Simulation summary

Crystal  Case  Method  Remark  Quadrupole coupling C_Q of ¹¹⁵In [MHz]
InGaZnO4 (amorphous, low density, 5.53 g/cm³)  In atom (bonded to 5 O at 2.05 to 2.30 Å), undefected host, quenched structure no. 2  HSE06 on r2SCAN geometries  such values missed their lab check, which had only other elements; a learned potential made the glass  -221